DFT results

Zr2TiN3 (space group Immm) | r²SCAN | CIE 1976 lightness 89 | CIELAB a* -2 | CIELAB yellow-blue coordinate b* 23 | C* (CIELAB color) 23
CoCrF5 (space group No. 71) | r2SCAN+U | average Bader charge of Co 1.59 e | average Bader charge of Cr 2.10 e | average Bader charge of F -0.74 e
La6PtZn5 (space group No. 65) | r²SCAN | shear modulus μ 23.9 GPa | Young modulus 62.6 GPa | Poisson ratio (ν) 0.31 | mass density 7.19 g cm⁻³ | B 55.7 GPa | elastic anisotropy (universal index) 0.19
WTe2 (space group Pmn21) | r2SCAN+rVV10 | C11 133 GPa | C12 42.3 GPa | C13 18.0 GPa | C22 174 GPa | C23 14.5 GPa | C33 33.7 GPa
Sc8C3O3N (space group No. 166) | r²SCAN | average Bader charge of Sc 1.72 e | average Bader charge of C -2.20 e | average Bader charge of O -1.52 e | average Bader charge of N -1.90 e
BaCr2O4 (space group No. 59) | r2SCAN+U | magnetic moment per atom 0.00 μ_B/atom
K4BaV6O18 (space group No. 161) | r²SCAN | K/μ 1.85 | speed of longitudinal sound waves 4.05 km s⁻¹ | transverse elastic wave velocity v_t 2.27 km s⁻¹ | average speed of sound 2.53 km s⁻¹ | Debye temperature 291 K | lower limit of lattice thermal conductivity 0.72 W/(m K)
Fe2CoPt4Cu (space group P4mm) | r²SCAN | ω_p 6.36 eV | RMS Fermi velocity 5.75 ×10⁵ m/s | ρ_0λ product 8.65 ×10⁻¹⁶ Ω m² | plasma frequency along the direction where it is lowest 5.48 eV | ħω_p (max) 6.76 eV | resistivity–mean free path product along the best axis 7.07 ×10⁻¹⁶ Ω m²
Mn3V2Si3O12 (space group No. 2) | r2SCAN+U | 3d-projected electron count per Mn site in the occupied bands 5.2 | band center ε_3d − E_VBM of occupied Mn states -3.37 eV | 3d-projected electron count per V site in the occupied bands 3.1 | band center ε_3d − E_VBM of occupied V states -2.52 eV | 3p-projected electron count per Si site in the occupied bands 0.9 | band center ε_3p − E_VBM of occupied Si states -6.40 eV
antimony(III) telluride (space group No. 12) | r2SCAN+rVV10 | C11 41.5 GPa | C12 7.8 GPa | C13 11.6 GPa | C22 74.3 GPa | C23 24.2 GPa | C33 40.1 GPa
CdTaSbO6 (space group No. 163) | r²SCAN | m_e* 0.47 m_e
MnCoSi2 (space group No. 4) | r²SCAN | ω_p 1.44 eV | RMS Fermi velocity 1.88 ×10⁵ m/s | ρ_0λ product 51.3 ×10⁻¹⁶ Ω m² | plasma frequency along the direction where it is lowest 1.23 eV | ħω_p (max) 1.53 eV | resistivity–mean free path product along the best axis 46.3 ×10⁻¹⁶ Ω m²